Computed values

bare Mo(110), surface Mo atom (bonded to 10 Mo, and to Al of the adsorbate; 0.1 Å below the adsorbate-free surface's top heavy atom; one of 2 alike) beside the adsorbed product of the step AlMe3 → AlMe2* + Me*, coverage 0.89 per nm² by r²SCAN+rVV10 (remark: the product may have lower forms) => min. Mo-Mo bond distance 2.61 Å, maximum Mo–Mo bond length 3.25 Å, Mo(surface)-Al(adsorbate) bond distance 2.71 Å